DFT results

compound, symmetry, system, method, result
Fe5Co4Ge, "C2/m, monoclinic", isolated P impurity, r2SCAN, enthalpy of solution of P -0.35 eV; ΔH_sol(P) at saturation 0.50 eV; P solute misfit volume ΔV -3.5 Å³
Co6Si2B, "P-62m, hexagonal", isolated P impurity, r2SCAN, enthalpy of solution of P -0.92 eV; ΔH_sol(P) at saturation 0.45 eV; P solute misfit volume ΔV -1.2 Å³
CaF2-type nickel disilicide, -, isolated P impurity, r2SCAN, enthalpy of solution of P 0.52 eV; ΔH_sol(P) at saturation 0.83 eV; P solute misfit volume ΔV 2.0 Å³; solute–vacancy binding energy of phosphorus 0.23 eV
MnFe2Ge3, "Cmmm, orthorhombic", isolated P impurity, r2SCAN, enthalpy of solution of P -0.10 eV; ΔH_sol(P) at saturation 1.24 eV; P solute misfit volume ΔV -1.7 Å³; heat of solution at saturation minus that from the element 1.35 eV
MgSi23, "Pm-3n, cubic", isolated P impurity, r2SCAN, enthalpy of solution of P -0.21 eV; ΔH_sol(P) at saturation 1.39 eV; P solute misfit volume ΔV -6.0 Å³
tetragonal dichromium boride, -, isolated P impurity, r2SCAN, enthalpy of solution of P -0.40 eV; ΔH_sol(P) at saturation 0.82 eV; P solute misfit volume ΔV 5.9 Å³
ScZr5N6, C2/m, dilute P solute, r2SCAN, enthalpy of solution of P -0.36 eV; ΔH_sol(P) at saturation 2.52 eV; P solute misfit volume ΔV 12.6 Å³
ordered Ta2.5Nb0.5C2, "C2/m, monoclinic", isolated P impurity, r2SCAN, enthalpy of solution of P 1.14 eV; ΔH_sol(P) at saturation 2.79 eV; P solute misfit volume ΔV 9.5 Å³